Calculated properties

formula & symmetry & method & remark & result \\
\hline
GeHfO4 & Cmmm & DFT-LDA & - & hole mass (harmonic mean over directions) 1.652 m_e \\
Fe4AsP3Te4 & P1 & GGA-PBEsol & doubtful & hole mass (harmonic mean over directions) 1.121 m_e \\
LaAuS2 & R-3m & vdW-DF & - & hole mass (harmonic mean over directions) 0.682 m_e \\
InB2N2P & I-4m2 & r²SCAN & doubtful: the gap is so narrow that the bands may be inverted & hole mass (harmonic mean over directions) 0.256 m_e \\
Li3Sb & Immm & r²SCAN & - & hole mass (harmonic mean over directions) 0.295 m_e \\
InAl4P5 & Cm & r²SCAN & - & hole mass (harmonic mean over directions) 0.385 m_e; highest zone-centre vibration of the computed cell 444.1 cm⁻¹ \\
Y2H2SOSe2 & Pm & r²SCAN & - & hole mass (harmonic mean over directions) 0.831 m_e; highest zone-centre vibration of the computed cell 3715 cm⁻¹ \\
Li3SO4F & P-43m & MS-B86bl & doubtful & hole mass (harmonic mean over directions) 6.089 m_e \\
In5AlAs3P3 & P3m1 & r²SCAN+rVV10 & - & hole mass (harmonic mean over directions) 0.138 m_e \\
ScAsO4 & I41/a & r²SCAN & - & hole mass (harmonic mean over directions) 1.696 m_e; highest zone-centre vibration of the computed cell 817.1 cm⁻¹ \\
ordered K0.5Na0.5InI2 & P2/m & GGA-PBEsol & - & hole mass (harmonic mean over directions) 0.762 m_e; shear modulus (Hill average) 6.53 GPa; Young's modulus (Hill average) 17.25 GPa; Poisson's ratio (Hill average) 0.320; longitudinal speed of sound in a polycrystal 2.416 km/s; transverse speed of sound in a polycrystal 1.243 km/s \\
Rh4S3OCl4 & P3m1 & rVV10 & - & hole mass (harmonic mean over directions) 1.695 m_e; shear modulus (Hill average) 20.94 GPa; Young's modulus (Hill average) 53.97 GPa; elastic constant C11 130.1 GPa; elastic constant C12 37.33 GPa \\